Calculated properties

## barium metavanadate (space group C2/m), hole carriers
HSE06 + SOC results
remark: The holes are so heavy that they may hop rather than move in bands, which the calculation assumes
maximum power factor divided by relaxation time at 300 K: 13 ×10¹⁰ W/(m K² s)
maximum power factor divided by relaxation time at 600 K: 16 ×10¹⁰ W/(m K² s)
maximum power factor divided by relaxation time at 900 K: 17 ×10¹⁰ W/(m K² s)

## Sn5TeSe4 (space group C2/m), holes
r2SCAN + SOC results
remark: The undoped crystal's own electrons and holes change the coefficient by 10 μV/K or more up to 10¹⁸ per cm³ at 300 K, up to 10¹⁹ at 600 K and up to 10²⁰ at 900 K, and the second set's often at heavier doping and lower temperature too. Those values, of which some even have their sign reversed, hang on the gap, and on giving electrons and holes the same relaxation time. r2SCAN usually makes a gap too narrow. HSE06 gives these bands a gap of 0.14 eV
max. power factor/τ (Seebeck magnitude ≥ 100 μV/K, T = 300 K): 12 ×10¹⁰ W/(m K² s)
max. power factor/τ (Seebeck magnitude ≥ 100 μV/K, T = 600 K): 53 ×10¹⁰ W/(m K² s)

## CsGaHP3O10 (space group C2), electrons
HSE06 + SOC results
maximum power factor divided by relaxation time at 300 K: 2.9 ×10¹⁰ W/(m K² s)
maximum power factor divided by relaxation time at 600 K: 8.0 ×10¹⁰ W/(m K² s)
maximum power factor divided by relaxation time at 900 K: 14 ×10¹⁰ W/(m K² s)

## HgAsP (space group R3m), electrons
r2SCAN + SOC results
remark: The undoped crystal's own electrons and holes change the coefficient by 10 μV/K or more up to 10¹⁸ per cm³ at 600 K and up to 10¹⁹ at 900 K, and the second set's often at heavier doping and lower temperature too. Those values hang on the gap, and on giving electrons and holes the same relaxation time. r2SCAN usually makes a gap too narrow. HSE06 gives these bands a gap of 0.70 eV
maximum power factor divided by relaxation time at 300 K: 20 ×10¹⁰ W/(m K² s)
maximum power factor divided by relaxation time at 600 K: 64 ×10¹⁰ W/(m K² s)
maximum power factor divided by relaxation time at 900 K: 110 ×10¹⁰ W/(m K² s)